| formula | symmetry | system | theory | result |
|---|---|---|---|---|
| LiIrGa2 | Fm-3m | (110) surface, 4.3 Å film | r²SCAN | electron work function 3.77 eV |
| As6 In8 P1 Sb1 | Cm, monoclinic | - | r²SCAN | mean atomic volume 28.9 Å³ per atom |